{"formula": "amorphous InGaZnO4 quenched at 3 K/ps", "case": "Ga atom (bonded to 4 O; 3.16 Å from the defect) at interstitial H (charge -1; as H on metal; nearest metals Zn at 1.6 Å, Zn at 1.9 Å, In at 2.5 Å, Zn at 2.7 Å and In at 2.8 Å)", "xc": "LAK on r2SCAN geometries", "remark": "such values missed their lab check; a learned potential made the glass; usually not the lowest form at this charge; includes a lasting rearrangement of the glass", "quadrupole coupling C_Q of ⁷¹Ga [MHz]": 10.8}